[PBEsol] Cu4Au4Ge [No. 139] (remark: without LO-TO splitting): highest optical phonon frequency at Γ = 187 cm-1
[PBEsol] P13C2 [No. 166]: density of states within about 0.4 eV of the Fermi energy = 0.391 states/eV per atom